Simulation summary

GaHf3Mn2Sb2Zr in Amm2, #38 / HISS (remark: not the ground state; doubtful: it relaxed to a cell whose proportions differ from the given one's by over 8%) / theoretical band gap 0.00 eV
(10-10) Cu3Mg2P surface in P63/mmc, #194, thickness t = 4.3 Å / DFT-PBEsol / theoretical band gap 0.00 eV
Cr4MoS4Se8W in Cm, #8 / DFT-PBEsol / theoretical band gap 0.54 eV
As2CdO7Zn in P1, #1 / DFT-HSE06 / theoretical band gap 3.86 eV